First-principles data

According to r²SCAN+rVV10, Sr₄Sb₆O₁₉ (I23) has a ρ of 5.65 g/cm³, a decomposition energy ΔEd (compound minus competing phases) of 31 meV per atom and a cohesive energy per atom of 4.92 eV per atom.
At the r²SCAN+rVV10 level, BiCs₃O₄ (Pnma) shows a ρ of 5.39 g/cm³, a decomposition energy ΔEd (compound minus competing phases) of 19 meV per atom and a cohesive energy per atom of 3.46 eV per atom.
At the DFT (r2SCAN) level, CuAl2SnSiAs5 (Cm) shows a ρ of 4.63 g/cm³, a decomposition energy ΔEd (compound minus competing phases) of 33 meV per atom, a cohesive energy per atom of 3.61 eV per atom and a DOS(EF) of 0.06 per eV per atom.
At the DFT (r2SCAN) level, Pb₃Sr₃KCl₁₃ (R3) shows a ρ of 3.77 g/cm³, a decomposition energy ΔEd (compound minus competing phases) of 32 meV per atom and a cohesive energy per atom of 3.69 eV per atom.
At the DFT (r2SCAN) level, L12 Pt₃Fe shows a ρ of 18.17 g/cm³, a decomposition energy ΔEd (compound minus competing phases) of -32 meV per atom, a cohesive energy per atom of 5.73 eV per atom and a DOS(EF) of 0.73 per eV per atom. Experiment gives Pt3Fe (Pm-3m) a density of 18.42 g/cm³ (isoferroplatinum, calculated from X-ray cell).
According to DFT (r2SCAN), Ti₁₆Ba₁₅N₃₂ (P4mm) has a ρ of 5.34 g/cm³, a decomposition energy ΔEd (compound minus competing phases) of 47 meV per atom, a cohesive energy per atom of 5.57 eV per atom and a DOS(EF) of 0.22 per eV per atom.
According to r²SCAN+rVV10, Zn₁₅Ge (P-6m2) has a ρ of 7.47 g/cm³, a decomposition energy ΔEd (compound minus competing phases) of 54 meV per atom, a cohesive energy per atom of 1.78 eV per atom and a DOS(EF) of 0.17 per eV per atom.
According to DFT (r2SCAN), BaMgGe (P4/nmm) has a ρ of 4.51 g/cm³, a cohesive energy per atom of 3.19 eV per atom and a DOS(EF) of 0.076 per eV per atom. Measurements on BaMgGe (P4/nmm) find a density of 4.56 g/cm³ (anti-PbFCl type, from cell volume, X-ray).
According to DFT (r2SCAN), RuSm₂Ge (Amm2) has a ρ of 8.47 g/cm³, a decomposition energy ΔEd (compound minus competing phases) of 50 meV per atom and a DOS(EF) of 0.39 per eV per atom.
According to r²SCAN+rVV10, Cs2Sr2HfTi2O8F2 (Fmm2) has a ρ of 5.77 g/cm³, a decomposition energy ΔEd (compound minus competing phases) of 53 meV per atom and a cohesive energy per atom of 6.13 eV per atom.
At the DFT (r2SCAN) level, ZnLiN (Pnma) shows a ρ of 4.89 g/cm³, a decomposition energy ΔEd (compound minus competing phases) of 41 meV per atom and a cohesive energy per atom of 2.96 eV per atom. In experiments on ZnLiN (antifluorite type, F-43m), the density is 4.61 g/cm³.
At the DFT (r2SCAN) level, NiCu₂O₄ (C2/m) shows a ρ of 5.82 g/cm³, a decomposition energy ΔEd (compound minus competing phases) of 85 meV per atom, a cohesive energy per atom of 4.15 eV per atom and a DOS(EF) of 0.36 per eV per atom.
According to DFT (r2SCAN), ordered K₀.₂₅Na₁.₇₅BaMgP₂O₈ (P1) has a ρ of 3.88 g/cm³, a decomposition energy ΔEd (compound minus competing phases) of 3 meV per atom and a cohesive energy per atom of 5.33 eV per atom.
At the DFT (r2SCAN) level, TlSc₃Sb₂Te₂ (R-3m) shows a ρ of 6.11 g/cm³, a decomposition energy ΔEd (compound minus competing phases) of 5 meV per atom, a cohesive energy per atom of 4.07 eV per atom and a DOS(EF) of 0.14 per eV per atom.
At the DFT (r2SCAN) level, Sn₄Au₃Mn (P6₃mc) shows a ρ of 10.04 g/cm³, a decomposition energy ΔEd (compound minus competing phases) of 22 meV per atom, a cohesive energy per atom of 3.46 eV per atom and a DOS(EF) of 0.29 per eV per atom.
At the DFT (r2SCAN) level, Ti3Os4Ge (Im-3m) shows a ρ of 14.14 g/cm³, a decomposition energy ΔEd (compound minus competing phases) of 10 meV per atom, a cohesive energy per atom of 6.92 eV per atom and a DOS(EF) of 0.07 per eV per atom.
According to DFT (PBEsol), La5Si2HI (I4/mcm) has a ρ of 6.38 g/cm³ and a DOS(EF) of 1.25 per eV per atom.
At the DFT (r2SCAN) level, NbSiSb (P4/nmm) shows a ρ of 7.34 g/cm³, a decomposition energy ΔEd (compound minus competing phases) of -26 meV per atom, a cohesive energy per atom of 4.99 eV per atom and a DOS(EF) of 0.16 per eV per atom.
According to DFT (r2SCAN), Ga₂Ta₂C (P6₃/mmc) has a ρ of 11.09 g/cm³, a decomposition energy ΔEd (compound minus competing phases) of 6 meV per atom, a cohesive energy per atom of 6.30 eV per atom and a DOS(EF) of 0.29 per eV per atom.
According to DFT (r2SCAN), Pa₃Si (Pm-3m) has a ρ of 13.67 g/cm³, a cohesive energy per atom of 6.27 eV per atom and a DOS(EF) of 1.86 per eV per atom.
According to DFT (r2SCAN), LuNiSn (Pnma) has a ρ of 10.16 g/cm³, a decomposition energy ΔEd (compound minus competing phases) of -47 meV per atom, a cohesive energy per atom of 4.74 eV per atom and a DOS(EF) of 0.45 per eV per atom.
According to r²SCAN+U+rVV10, CuCrO4 (P-1) has a ρ of 3.97 g/cm³ and a decomposition energy ΔEd (compound minus competing phases) of 18 meV per atom.
According to DFT (r2SCAN), Pd5Te6 (P-31m) has a ρ of 8.54 g/cm³, a decomposition energy ΔEd (compound minus competing phases) of 28 meV per atom, a cohesive energy per atom of 3.44 eV per atom and a DOS(EF) of 0.57 per eV per atom.
At the r²SCAN+rVV10 level, Rb2CuP (Cmcm) shows a ρ of 3.88 g/cm³, a decomposition energy ΔEd (compound minus competing phases) of -29 meV per atom and a cohesive energy per atom of 2.73 eV per atom.
At the DFT (r2SCAN) level, RhPO₄ (C2/m) shows a ρ of 5.07 g/cm³, a decomposition energy ΔEd (compound minus competing phases) of 86 meV per atom and a cohesive energy per atom of 5.00 eV per atom.
According to DFT (r2SCAN), GaBiO₃ (R3c) has a ρ of 8.95 g/cm³, a decomposition energy ΔEd (compound minus competing phases) of 51 meV per atom and a cohesive energy per atom of 4.38 eV per atom.
According to DFT (r2SCAN), Ba2Sr2Hf3Nb4O15 (P21/c) has a ρ of 7.46 g/cm³, a decomposition energy ΔEd (compound minus competing phases) of 10 meV per atom, a cohesive energy per atom of 6.88 eV per atom and a DOS(EF) of 0.09 per eV per atom.
At the DFT (r2SCAN) level, ordered IrSn₁.₅Ge₀.₅ (R3m) shows a ρ of 10.96 g/cm³, a cohesive energy per atom of 4.89 eV per atom and a DOS(EF) of 0.468 per eV per atom.
At the DFT (r2SCAN) level, CuNi₄Hf (R3m) shows a ρ of 10.82 g/cm³, a decomposition energy ΔEd (compound minus competing phases) of 76 meV per atom, a cohesive energy per atom of 5.08 eV per atom and a DOS(EF) of 0.67 per eV per atom.
At the r²SCAN+rVV10 level, In₂Sr₃O₅Cl₂ (P4₂/mnm) shows a ρ of 5.19 g/cm³ and a cohesive energy per atom of 4.90 eV per atom.
According to DFT (r2SCAN), Y3O3TeI (P4/nmm) has a ρ of 5.56 g/cm³, a decomposition energy ΔEd (compound minus competing phases) of 0 meV per atom and a cohesive energy per atom of 6.21 eV per atom.
According to r²SCAN+D4, Nb₂Ta₃O₁₁Cl₂ (Amm2) has a ρ of 5.75 g/cm³ and a DOS(EF) of 0.196 per eV per atom.